crystal, case, functional, remark, result
amorphous SiO2 with 4.1 OH per nm², "reaction Ru(tmm)(CO)3 → Ru(tmm)(CO)2* + CO (Ru(tmm)(CO)3 = tricarbonyl(trimethylenemethane)ruthenium) at a full inhibitor layer of (tert-butyl)(dimethylamino)dimethylsilane (bound by SiMe2(tBu)(NMe2) + H* → SiC6H15* + C2H7N; 2.1 per nm²), 1.45 nm² cell, gas at 10 Pa", transition-state theory on optB88-vdW//r2SCAN+rVV10, "not checked against measurements; from a constrained structure, not a true saddle; one patch of a glass that a learned potential made; the slab has a lower form; with estimated vibrations", "Arrhenius activation energy for reaction from the adsorbed state (250 °C) 2.09 eV; log10 of the first-order rate constant for reaction of the adsorbed species, in s⁻¹, at 250 °C -8.2; log10 of the fraction of impinging molecules that react at 250 °C -18.4"
"Ru (0001), bare", "reaction OctPO3H2 → C8H18O3P* + H* (by O-H scission; OctPO3H2 = octylphosphonic acid), 1.57 nm² cell, gas at 10 Pa", transition-state theory on optB88-vdW//r2SCAN+rVV10, r2SCAN+rVV10 missed its lab check on sticking probabilities; crowded by its periodic images, "Arrhenius activation energy for reaction from the adsorbed state (250 °C) 0.22 eV; log10 of the first-order rate constant for reaction of the adsorbed species, in s⁻¹, at 250 °C 10.8; log10 of the reverse rate constant in s⁻¹ at 250 °C 2.5; log10 of the fraction of impinging molecules that react at 250 °C 0.0"
non-crystalline Si3N4 with 4.3 surface NH2 and 4.3 surface NH per square nanometer, "reaction [C3H6Cl2Si]H* + RuO4 → [C3H6Cl2Si]ORuO2(OH)* at a full inhibitor layer of trichloro(propyl)silane (bound by Si(nPr)Cl3 + H* → SiC3H7Cl2* + HCl; 2.6 per nm²), 1.16 nm² cell, gas at 10 Pa", transition-state theory on rev-vdW-DF2//r2SCAN+rVV10, not checked against measurements; its edge-sharing tetrahedra may be unusually reactive; one patch of a glass that a learned potential made; the slab has a lower form; with estimated vibrations, "Arrhenius activation energy for reaction from the adsorbed state (250 °C) 1.03 eV; log10 of the first-order rate constant for reaction of the adsorbed species, in s⁻¹, at 250 °C 2.3; log10 of the reverse rate constant in s⁻¹ at 250 °C -0.3; log10 of the fraction of impinging molecules that react at 250 °C -11.0"
"Cu (111), bare", "reaction Hf(NEtMe)4 → Hf(NEtMe)3* + NEtMe* (Hf(NEtMe)4 = tetrakis(ethylmethylamido)hafnium) at a full inhibitor layer of acetylacetone (enol) (bound by Hacac → C5H7O2* + ½ H2; 2.7 per nm²), 1.48 nm² cell, gas at 10 Pa", transition-state theory on r2SCAN+rVV10, "not checked against measurements; from a constrained structure, not a true saddle; the inhibitors move aside, over an unknown barrier; the top may be a constrained point on the way into the layer; with estimated vibrations", "Arrhenius activation energy for reaction from the adsorbed state (250 °C) 1.08 eV; log10 of the pre-exponential factor for the reaction from the adsorbed state in s⁻¹ at 250 °C 13.1; log10 of the first-order rate constant for reaction of the adsorbed species, in s⁻¹, at 250 °C 2.7; log10 of the fraction of impinging molecules that react at 250 °C -6.7"